Computed values

Crystal & Space group & Theory & Result \\
\hline
rhombohedral Tl$_2$CdRuO$_6$ & R3, rhombohedral & r2SCAN & first-neighbor distance r(Ru–O) 1.95 angstrom; first-neighbor distance r(Tl–O) 2.20 angstrom; first-neighbor distance r(Cd–O) 2.22 angstrom \\
monoclinic La$_4$BiPSe$_2$ & P2/m, monoclinic & r2SCAN+rVV10 & number of electrons in occupied 5d states per La atom 2.0; number of electrons in occupied 4f states per La atom 0.2; occupied La 4f band centre relative to E$_F$ -2.14 eV; number of electrons in occupied 6s states per Bi atom 1.5; occupied Bi 6s band centre relative to E$_F$ -10.81 eV; number of electrons in occupied 6p states per Bi atom 3.6 \\
monoclinic Sr$_2$BiGaO$_6$ & P2$_1$/c, monoclinic & r2SCAN & number of electrons in occupied 4p states per Ga atom 0.7; DOS-weighted average of E − E$_{VBM}$ over occupied Ga 4p states -3.36 eV; number of electrons in occupied 2p states per O atom 5.1; DOS-weighted average of E − E$_{VBM}$ over occupied O 2p states -1.62 eV \\
KIrHCl6 & P1 & r2SCAN+rVV10 & electron effective mass at 9° from [11−1] 1.6 mₑ; electron effective mass at 7° from [111] 2.2 mₑ; conduction-band effective mass along the [1−10] axis 32 mₑ \\
orthorhombic TaCrNi$_6$ & Pmm2, orthorhombic & r2SCAN & bulk modulus B$_0$ 218 GPa \\
Ba2SrRhO6 & Fm-3m & HSE06 & theoretical bandgap 1.2 eV \\
β-Mg2P2O7 & C2/m & r2SCAN shifted to the HSE06 gap & photon energy hν at the 1 per micron onset of direct absorption 7.91 eV; theoretical onset–gap separation (E$_{onset}$ − E$_{gap}$) 0.42 eV; photon energy hν at the 10 per micron onset of direct absorption 9.38 eV; optical absorption coefficient for vertical transitions at a wavelength of 589 nm 0.00 per μm; theoretical maximum power conversion efficiency of a 0.5 μm thick solar cell from direct absorption 0.0 % \\
hexagonal Sr$_5$Mg$_3$ & P6$_3$/mcm, hexagonal & r2SCAN & volume 44 Å3/atom \\
monoclinic Ag$_2$Au$_5$Zn$_5$ & C2/m, monoclinic & r2SCAN & ρ × λ (worst axis) 12.4 ×10⁻¹⁶ Ω m² \\
monoclinic Cs$_2$(PF$_6$)F$_2$ & C2/m, monoclinic & r2SCAN & spacing between the uppermost valence band and the next one of like spin 0.14 eV; absolute VBM↑–VBM↓ separation 0.39 eV \\
Nb3V(PO4)6 & P1 & HSE06 & theoretical bandgap 2.7 eV \\
monoclinic Sr$_3$In$_2$As$_4$ & C2/c, monoclinic & r2SCAN+rVV10 & electron effective mass m$_n$* (density of states) 0.19 mₑ; effective conduction band density of states (300 K) 2.2e+18 cm⁻³; energy separation between the two lowest conduction bands 0.30 eV; valence-band hole effective mass 0.32 mₑ; valence-band density-of-states effective mass 0.36 mₑ; hole effective density of states (Nv) at 300 K 5.5e+18 cm⁻³ \\